DFT results

With PBEsol, we obtain for Sb2O(SO4)2 [P41212] a mean surface energy of the equilibrium shape of 0.25 J/m², a share of the equilibrium shape on its main form of face of 58 %, a flatness of the equilibrium shape of 3.725, an elongation of the equilibrium shape of 1, a sphericity of the equilibrium shape of 0.70 and a formation energy of a 5 nm particle of -1.356 eV per atom. With HSE06, we obtain for CaFe2O4-type strontium indate an energy of the cheapest swap of two unlike atoms of 2.42 eV.